Within PBEsol, InAlS2 (space group Cc) (on the lattice of InAlSe2) is found to have an average nearest-neighbor distance ⟨dNN⟩ of 2.445 angstrom and an avg. NN distance at the S site (2 neighbors) of 2.301 angstrom. Within PBEsol, BaCu (space group Cmcm, #63) (keeping the BaZn lattice) is found to have an average nearest-neighbor distance ⟨dNN⟩ of 2.892 angstrom and an avg. NN distance at the Cu site (2 neighbors) of 2.463 angstrom. Within r2SCAN, strontium orthostannate (space group Pbam, #55) (keeping the Ca2SnO4 lattice) is found to have an average nearest-neighbor distance ⟨dNN⟩ of 2.127 angstrom and an avg. NN distance at the Sr site (7 neighbors) of 2.457 angstrom. Within rVV10, PtS6VZr (space group P3m1, #156) (keeping the HfZrPtS6 lattice) is found to have an average nearest-neighbor distance ⟨dNN⟩ of 2.499 angstrom and an avg. NN distance at the V site (6 neighbors) of 2.473 angstrom. Within r2SCAN, Ag2CdGeS4 (space group I-4, #82) (keeping the Ag2ZnGeS4 lattice) is found to have an average nearest-neighbor distance ⟨dNN⟩ of 2.309 angstrom and an avg. NN distance at the Cd site (4 neighbors) of 2.481 angstrom. Within r2SCAN, CuMoNiTi3 (space group I4/mmm, #139) ((110) biaxial strain, ε∥ = +2%, ε⊥ = 0) is found to have an average nearest-neighbor distance ⟨dNN⟩ of 2.661 angstrom, a smallest first-neighbour distance of copper of 2.671 angstrom and a longest Cu–neighbour distance in the first coordination sphere of 3.195 angstrom. Within r2SCAN, AsBiCs4Sb4 (space group Fmm2, #42) (keeping the Fr4BiAsSb4 lattice) is found to have an average nearest-neighbor distance ⟨dNN⟩ of 3.225 angstrom and an average first-shell bond length around the Cs site of 4.122 angstrom. indium monotelluride (space group C2/m, #12) (keeping the InSe lattice) was studied in r2SCAN+D3(BJ), where its average nearest-neighbor distance ⟨dNN⟩ equals 2.727 angstrom and its avg. NN distance at the Te site (3 neighbors) equals 2.768 angstrom. Within HSE06, Cd4SeTe4Zn (space group I-4m2, #119) ((001) biaxial strain, ε∥ = -2.25%, ε⊥ = 0) is found to have an average nearest-neighbor distance ⟨dNN⟩ of 2.702 angstrom, a smallest first-neighbour distance of cadmium of 2.651 angstrom and a longest Cd–neighbour distance in the first coordination sphere of 2.789 angstrom. Within r2SCAN, TiGeO4 (space group I-4m2) (+2% biaxial strain in the (001) plane, other dimensions held) is found to have an average nearest-neighbor distance ⟨dNN⟩ of 1.916 angstrom, a smallest first-neighbour distance of titanium of 1.961 angstrom and a longest Ti–neighbour distance in the first coordination sphere of 2.004 angstrom. Within HSE06, Al2Ga3P2Sb3 (space group R3m, #160) ((0001) biaxial strain, ε∥ = +1%, ε⊥ = 0) is found to have an average nearest-neighbor distance ⟨dNN⟩ of 2.499 angstrom, a smallest first-neighbour distance of phosphorus of 2.385 angstrom and a longest P–neighbour distance in the first coordination sphere of 2.509 angstrom. Within r2SCAN, Hf2W3 (space group R-3m, #166) (keeping the Ti2W3 lattice) is found to have an average nearest-neighbor distance ⟨dNN⟩ of 2.712 angstrom and an avg. NN distance at the Hf site (8 neighbors) of 2.754 angstrom. Mg3S4Se2Zn3 (space group P4mm, #99) (keeping the Mg3Cd3S4Se2 lattice) was studied in r2SCAN, where its average nearest-neighbor distance ⟨dNN⟩ equals 2.551 angstrom and its avg. NN distance at the Zn site (6 neighbors) equals 2.684 angstrom. Within r2SCAN, Nb5Ta2Ti (space group I4/mmm, #139) (keeping the TiTa2W5 lattice) is found to have an average nearest-neighbor distance ⟨dNN⟩ of 2.766 angstrom and an avg. NN distance at the Nb site (8 neighbors) of 2.766 angstrom. Be2Cd2SSe3 (space group Cm, #8) (keeping the Be2Zn2Se3S lattice) was studied in r2SCAN, where its average nearest-neighbor distance ⟨dNN⟩ equals 2.210 angstrom and its avg. NN distance at the Cd site (4 neighbors) equals 2.512 angstrom. Within r2SCAN, AsCa2F (space group Pmmn, #59) (keeping the Ca2PF lattice) is found to have an average nearest-neighbor distance ⟨dNN⟩ of 2.613 angstrom and an avg. NN distance at the As site (7 neighbors) of 2.950 angstrom. Within r2SCAN, CrRh2 (space group Immm, #71) (keeping the MoRh2 lattice) (remark: doubtful) is found to have an average nearest-neighbor distance ⟨dNN⟩ of 2.703 angstrom and an avg. NN distance at the Cr site (12 neighbors) of 2.718 angstrom. Within r2SCAN, AlMgPt2Sr (space group I-4m2, #119) (keeping the CaMgPt2Al lattice) is found to have an average nearest-neighbor distance ⟨dNN⟩ of 2.690 angstrom and an avg. NN distance at the Sr site (16 neighbors) of 3.371 angstrom. PdCu2 (space group C2/m) (+2.4% uniaxial strain along [100], other dimensions held) was studied in r2SCAN, where its average nearest-neighbor distance ⟨dNN⟩ equals 2.574 angstrom, its smallest first-neighbour distance of copper equals 2.560 angstrom and its longest Cu–neighbour distance in the first coordination sphere equals 2.697 angstrom. Within r2SCAN, Ag2HgGeS2Se2 (space group Fmm2) (on the lattice of Ag2HgSnS2Se2) is found to have an average nearest-neighbor distance ⟨dNN⟩ of 2.434 angstrom and an avg. NN distance at the Ge site (4 neighbors) of 2.340 angstrom. Within r2SCAN, GaHK (space group R-3m, #166) (remark: doubtful) is found to have an average nearest-neighbor distance ⟨dNN⟩ of 2.057 angstrom. moganite (silicon dioxide) ((010) biaxial strain, ε∥ = +1.5%, ε⊥ = 0) was studied in r2SCAN, where its average nearest-neighbor distance ⟨dNN⟩ equals 1.613 angstrom, its smallest first-neighbour distance of oxygen equals 1.612 angstrom and its longest O–neighbour distance in the first coordination sphere equals 1.621 angstrom. SiSnTi4 (space group C2/m, #12) (keeping the Ti4AlSn lattice) was studied in r2SCAN, where its average nearest-neighbor distance ⟨dNN⟩ equals 2.790 angstrom and its avg. NN distance at the Si site (12 neighbors) equals 2.883 angstrom. MnTe4Ti (space group P-3m1, #164) ([11-20]–[0001] shear strain: +1.5%) was studied in r2SCAN+rVV10, where its average nearest-neighbor distance ⟨dNN⟩ equals 2.730 angstrom, its smallest first-neighbour distance of titanium equals 2.772 angstrom and its longest Ti–neighbour distance in the first coordination sphere equals 2.776 angstrom.